[DFT-r2SCAN] In6Ga4As3P5Sb2 [Cm]: formation energy per atom = -0.3 eV atom⁻¹
[DFT-HSE06] Au6CuAgSn6 [R3]: formation energy per atom = 0.0 eV atom⁻¹